Calculated properties

compound, space group, case, functional, remark, result
Ba3Ru4Ga4, I-43m, "Sr substituting for Ba, 8.33% Sr", HSE06, -, calculated highest occupied to lowest unoccupied eigenvalue gap 0.000 eV
BaRh2F12, #2, "neutral fluorine vacancy (V_{F}) (site 1 of 6), 30-atom supercell", PBE0-1/3, -, calculated highest occupied to lowest unoccupied eigenvalue gap 3.106 eV; total magnetization of the cell 7 μ_B; largest atomic spin magnetic moment 1.209 μ_B
NaBC, #194, "strontium substituting for sodium (Sr_{Na}), 12.5% Sr-doped", SOGGA11-X, -, calculated highest occupied to lowest unoccupied eigenvalue gap 0.000 eV
Cd4HgZn3Se8, #156, -, LDA, -, calculated highest occupied to lowest unoccupied eigenvalue gap 0.022 eV
In4Ga2Te3Se3, #156, "neutral selenium vacancy (V_{Se}) (site 1 of 3), 36-atom supercell", LDA, -, calculated highest occupied to lowest unoccupied eigenvalue gap 0.167 eV
Na2TlAs, #11, -, AM05, -, calculated highest occupied to lowest unoccupied eigenvalue gap 0.172 eV
LiLa2FeO6, #148, "platinum substituting for lithium (Pt_{Li}), 1/4 substitution", BEEF-vdW, not the ground state, calculated highest occupied to lowest unoccupied eigenvalue gap 0.092 eV
Ga3Al2N4P, #8, "magnesium substituting for aluminum (Mg_{Al}) (site 1 of 2), 1/6 substitution", r2SCAN, -, calculated highest occupied to lowest unoccupied eigenvalue gap 0.000 eV
Pb8SSe6Te, #65, "neutral tellurium on the lead site (Te_{Pb}) (next to 6 Se), 32-atom supercell", TPSS, -, calculated highest occupied to lowest unoccupied eigenvalue gap 0.000 eV
In7N2P3As2, #1, -, r2SCAN+D4, -, calculated highest occupied to lowest unoccupied eigenvalue gap 0.017 eV
pyrite-type PtN2, -, "sodium substituting for platinum (Na_{Pt}), 1/8 substitution", HSE06, "doubtful: the moment doesn't fit the electron count, so bands are partly filled on this k-mesh", calculated highest occupied to lowest unoccupied eigenvalue gap 0.000 eV; total magnetization of the cell 1.5 μ_B; largest atomic spin magnetic moment 0.119 μ_B
FeSi2, Cmce, "Li substituting for Fe (site 1 of 2), 1 in 8", MS-B86bl, doubtful: the cell isn't fully relaxed, calculated highest occupied to lowest unoccupied eigenvalue gap 0.000 eV
Nb2CSTe, #156, "antimony substituting for tellurium (Sb_{Te}), 1/7 substitution", HSE06+D3(BJ), -, calculated highest occupied to lowest unoccupied eigenvalue gap 0.000 eV
BaLa2O4, #63, "phosphorus substituting for oxygen (P_{O}) (next to 2 Ba and 2 La), 12.5% P-doped", PBEsol, -, calculated highest occupied to lowest unoccupied eigenvalue gap 0.000 eV
LaScGeO5, C2/c, "Ba substituting for La, 1 in 4", DD-r2SCANH, -, calculated highest occupied to lowest unoccupied eigenvalue gap 4.068 eV; total magnetization of the cell 1 μ_B; largest atomic spin magnetic moment 0.736 μ_B
Mg2Hg3Zn2SbTe6, #1, middle pair, HSE06, -, calculated highest occupied to lowest unoccupied eigenvalue gap 0.000 eV
Ag2SnSe3, #43, "neutral silver vacancy (V_{Ag}) (site 2 of 3), 24-atom supercell", BLYP+D3(BJ), -, calculated highest occupied to lowest unoccupied eigenvalue gap 0.000 eV
cubic spinel ZnGa2O4, -, "iridium substituting for zinc (Ir_{Zn}), 1/4 substitution", HSE06, -, calculated highest occupied to lowest unoccupied eigenvalue gap 1.771 eV; total magnetization of the cell 3 μ_B; largest atomic spin magnetic moment 2.273 μ_B
Fr2SiCl6, Fm-3m, "Se substituting for Cl, 1 in 24", r2SCAN0, -, calculated highest occupied to lowest unoccupied eigenvalue gap 2.610 eV; total magnetization of the cell 1 μ_B; largest atomic spin magnetic moment 0.542 μ_B
ZnFePO5, #2, "arsenic substituting for phosphorus (As_{P}), 1/4 substitution", LDA, -, calculated highest occupied to lowest unoccupied eigenvalue gap 0.050 eV
Ta2VO6, #162, "neutral vanadium self-interstitial, 27-atom supercell", BLYP, -, calculated highest occupied to lowest unoccupied eigenvalue gap 0.087 eV
Sn3Ge5Se5Te3, #6, "neutral germanium vacancy (V_{Ge}) (site 2 of 5), 32-atom supercell", r2SCAN+rVV10, -, calculated highest occupied to lowest unoccupied eigenvalue gap 0.000 eV
YHBrI, P-6m2, "neutral Br vacancy, 32-atom cell", r2SCAN50, -, calculated highest occupied to lowest unoccupied eigenvalue gap 3.219 eV; total magnetization of the cell 1 μ_B; largest atomic spin magnetic moment 0.130 μ_B
LiBaSb, P63/mmc, "Zn substituting for Li, 1 in 8", PBEsol, -, calculated highest occupied to lowest unoccupied eigenvalue gap 0.000 eV